1. FeCo$_{7}$ in Immm, no. 71: DFT (r2SCAN) maximum ρλ over the transport axes 8.20 ×10⁻¹⁶ Ω m², current spin polarization 51 %